Computed values

Crystal & Symmetry & measured & Method & Remark & Result \\
\hline
Ca-Pd-Bi compound CaPdBi2 & P4/nmm, no. 129 & - & r2SCAN+rVV10 & - & interband ε2 (3 eV) 8.1; interband ε2 (5 eV) 5.8 \\
ThCuPO & P4/nmm, no. 129 & - & r2SCAN meta-GGA & - & states at the Fermi level 0.035 per eV per atom \\
ordered Zr2.5Ti0.5In2 & P4/mmm, no. 123 & - & r2SCAN meta-GGA & - & plasma frequency 3.95 eV; rms Fermi velocity 3.90 ×10⁵ m/s; resistivity times mean free path 13.5 ×10⁻¹⁶ Ω m²; lowest plasma frequency 2.22 eV; highest plasma frequency 4.58 eV; resistivity times mean free path along best axis 10.4 ×10⁻¹⁶ Ω m² \\
C30H22 & P-1, no. 2 & - & r2SCAN+rVV10 & - & electron density of states mass 11 m_e; effective density of conduction states at 300 K 9.3e+20 per cm³; distance to the next conduction band 0.33 eV; hole mass 3.4 m_e; hole density of states mass 4.8 m_e; effective density of valence states at 300 K 2.6e+20 per cm³ \\
Nb9Mo & P21/m & - & r2SCAN meta-GGA & - & states at the Fermi level 1.26 per eV per atom \\
scandium iridium germanide Sc3IrGe2 & Pnma, no. 62 & - & r2SCAN meta-GGA & - & calculated band gap with spin-orbit coupling 0.00 eV \\
Ti-Cr-Bi compound Ti6CrBi2 & P-62m, no. 189 & - & r2SCAN meta-GGA & - & formation energy -0.10 eV/atom \\
CsMnICl2 & R-3m, no. 166 & - & r2SCAN+U+rVV10 & - & electrons per atom (filled shells, Cl 3p) 5.7; band centre from the valence band top (filled shells, Cl 3p) -2.92 eV \\
Zr-Ti-Au compound Zr3Ti2Au3 & P6_3/mcm, no. 193 & - & r2SCAN meta-GGA & - & mean Bader charge (Zr) 1.34 e; mean Bader charge (Ti) 1.16 e; mean Bader charge (Au) -2.12 e \\
Cu2SbTe2 & P6_3/mmc, no. 194 & - & r2SCAN+rVV10 & - & resistivity times mean free path along worst axis 19.3 ×10⁻¹⁶ Ω m² \\
CsCa2Cr2H11 & I4/mmm & - & r2SCAN meta-GGA & - & mean spins with what they induce (Cr) 3 μB \\
IrSe2F & R3m, no. 160 & - & r2SCAN+rVV10 & - & electron mass (in the ab plane) 1.0 m_e; electron mass (along c) 18 m_e \\
Sc2S3-type lutetium(III) selenide & - & - & r2SCAN+rVV10 shifted to the HSE06 gap & - & refractive index at long wavelengths 2.59; electronic permittivity 6.70; refractive index at 589 nm 2.81; birefringence at long wavelengths 0.010; birefringence at 589 nm 0.004; onset of direct absorption at 1 per μm 2.86 eV \\
Nd4O4Se3 & Amm2, no. 38 & - & r2SCAN meta-GGA & - & hole mass (along a) 0.41 m_e; hole mass (along b) 0.55 m_e; hole mass (along c) 3.6 m_e \\
Sr2NiPtO6 & P21/c & - & r2SCAN+U & - & formation energy -1.80 eV/atom \\
BaRuTeO6 & P312, no. 149 & - & r2SCAN shifted to the HSE06 gap & - & refractive index at 589 nm (across c) 2.75; refractive index at 589 nm (along c) 1.96 \\
ordered Ge0.5Si0.5 & C2/m, no. 12 & Ge0.5Si0.5 (alloy, amorphous): optical gap = 1.45 eV (film, hydrogenated a-Si,Ge:H, about 50 at.% Ge, glow discharge, Tauc plot) & HSE06 hybrid DFT & - & calculated band gap 1.35 eV \\
Ba-Au-Sn compound BaAuSn2 & Cmcm, no. 63 & - & r2SCAN meta-GGA & - & resistivity times mean free path along worst axis 61.3 ×10⁻¹⁶ Ω m² \\
neodymium tantalum oxide Nd3TaO7 & Cmcm, no. 63 & - & r2SCAN meta-GGA & 4f levels left out & energy above hull 7 meV/atom; density 7.53 g/cm³; formation energy with spin-orbit coupling -3.568 eV/atom \\
W-Co compound WCo3 & I4/mmm, no. 139 & - & r2SCAN meta-GGA & - & formation energy 0.14 eV/atom \\
barium gadolinium protactinium oxide Ba2GdPaO6 & C2/m, no. 12 & - & r2SCAN meta-GGA & - & nearest neighbours (Pa–O) 2.18 Å; nearest neighbours (Gd–O) 2.30 Å; nearest neighbours (Ba–O) 2.67 Å \\
Y-Zr compound YZr11 & P6/mmm, no. 191 & - & r2SCAN meta-GGA & - & reflectance (450 nm) 58 %; reflectance (550 nm) 58 %; reflectance (633 nm) 61 %; reflectance (650 nm) 61 % \\
NbSeCl3 & P2/c & - & r2SCAN + spin-orbit coupling & - & valence spin splitting 0.00 meV; valence spin splitting coefficient α 0.00 eV Å; conduction spin splitting 0.00 meV; conduction spin splitting coefficient α 0.00 eV Å \\
SrMn3(BO3)4 & C2 & - & r2SCAN+U & - & formation energy -2.46 eV/atom \\